Computed values

Task: estimate the SevenNet-0+D3(BJ) (machine-learned potential) result for ordered Sc0.8Al0.2N (C2/m).
Answer: formation energy -1.94 eV per atom

Task: estimate the PET-OMat-S (machine-learned potential) result for ordered WGe0.5Si1.5 (Amm2).
Answer: formation energy -0.21 eV per atom

In the lab, Li2SO4 (P21/c) shows a formation enthalpy of -1436.4 kJ/mol (298.15 K, solution calorimetry).
Q: What does DFT (PBE) give for β-Li2SO4 (remark: doubtful: it includes the strain energy of another functional's geometry)?
A: The formation energy is -1.80 eV per atom.

Q: What does DFT (PBE) give for an isolated sheet of HfSn3S4Se2Te2?
A: The formation energy is -0.50 eV per atom.

Q: What does DFT (PBEsol) give for Zr6C5N (P-31m)?
A: The formation energy is -0.94 eV per atom.

Experiment gives HAlO2 (Pnma) a formation enthalpy of -1001.3 kJ/mol (diaspore, 298.15 K).
Task: estimate the DFT (PBE) result for diaspore (HAlO2) (Pnma) (remark: doubtful: it includes the strain energy of another functional's geometry).
Answer: formation energy -2.28 eV per atom

Task: estimate the DFT (PBEsol) result for PtInGa (F-43m).
Answer: formation energy -0.48 eV per atom

Task: estimate the PET-OMat-S (machine-learned potential) result for Sc3B5As4P4 (Pm).
Answer: formation energy -0.31 eV per atom

Task: estimate the SevenNet-0 (machine-learned potential) result for Pt2STe2Se (P3m1) (remark: doubtful: it includes the strain energy of another functional's geometry).
Answer: formation energy -0.29 eV per atom

As measured, ZrO2 (α, monoclinic, P21/c) has a formation enthalpy of -263.04 kcal/mol, or -3.8022 eV/atom (single crystal, 298.15 K).
Q: What does DFT (PBEsol) give for t-ZrO2?
A: The formation energy is -3.54 eV per atom.

Task: estimate the DFT-LDA result for SbGaSe2Te (Cm) (remark: doubtful: it includes the strain energy of another functional's geometry).
Answer: formation energy -0.28 eV per atom

Task: estimate the r2SCAN meta-GGA result for ordered W0.5Mo0.5Te2 (P21/m) (remark: doubtful: it includes the strain energy of another functional's geometry).
Answer: formation energy -0.22 eV per atom

Task: estimate the r²SCAN+rVV10 result for YZnSiN3 (Cc) (remark: doubtful: it includes the strain energy of another functional's geometry).
Answer: formation energy -1.31 eV per atom

Q: What does LAK give for IrSbS (Pmn21) (remark: doubtful: it includes the strain energy of another functional's geometry)?
A: The formation energy is -0.53 eV per atom.

In the lab, HfSiO4 (I41/amd) shows a formation enthalpy of -2050.6 kJ/mol (hafnon (zircon structure), 298 K, drop solution calorimetry).
Q: What does DFT (PBEsol) give for hafnon (HfSiO4) (remark: doubtful: it includes the strain energy of another functional's geometry)?
A: The formation energy is -3.31 eV per atom.

Task: estimate the DFT-LDA result for ZrPI (P3m1).
Answer: formation energy -1.00 eV per atom